Within PBEsol, a neutral Zn vacancy in a sheet of ZnBr2 (36-atom cell, Zn-rich) is found to have a formation energy E_f of 4.00 eV. Substitutional silver on the palladium site (12-fold site) in Pd₅InGe in P4/mmm (1 in 20) was studied in r2SCAN, where its lattice parameter a equals 4.032 angstrom, its c lattice constant equals 6.970 angstrom, its average bond length at the dopant site (12 nearest neighbors) equals 2.861 angstrom and its ΔV_atom/V_atom equals 0.514 %. Sb substituting for P (site 3 of 3) in Al4NP3 in R3m (1 in 12) was studied in LDA (remark: doubtful: it includes the strain energy of another functional's geometry), where its energy of substitution equals 2.03 eV. Within r2SCAN, a neutral molybdenum vacancy defect (site 1 of 2) in a sheet of TaMo₂S₆ (27-atom cell) is found to have a thickness d from the bottommost to the topmost atom of 3.163 angstrom, an avg. 1NN radial relaxation around the defect (+ outward, − inward) of 0.072 angstrom and a maximum atomic displacement in the host lattice of 0.106 angstrom. Sc₆NiZn₅ in Cmmm was studied in PET-OMat-S (machine-learned potential) (remark: without LO-TO splitting), where its highest optical phonon frequency at Γ equals 236 cm-1. a Hf₂Al(1 0 0) slab in I4/mcm (6.8 Å film) was studied in HSE06, where its calculated bandgap equals 0.00 eV. Within PET-OMat-S (machine-learned potential), substitutional silver on the gold site (next to 12 Au) in NiAu₃ in P4/mmm (1 in 24) is found to have an energy of substitution of -0.17 eV. MgZn7O8 in R3m was studied in HSE06, where its calculated widest band gap in the vicinity of the Fermi level equals 2.562 eV and its calculated gap between the highest occupied and lowest unoccupied levels equals 2.562 eV. Within LDA, La₂Ir₃PdAl₄ in P-4m2 is found to have a DOS near EF (about ±0.4 eV) of 0.654 states/eV per atom. Within r²SCAN+rVV10, a sheet of HfZrTi2Se8 in C2/m (2 layers) is found to have an energy of cleavage of 0.35 J/m2. Within SCAN+rVV10, a 2D form of HfZrS₂Se₂ in C2/m (5 layers) is found to have an ionization potential (IP) of 6.20 eV. Within SG4, a LaNi₂GeN(1 0 0) slab in Cmcm (7.3 Å film) is found to have a DOS near EF (about ±0.2 eV) of 0.662 states/eV per atom.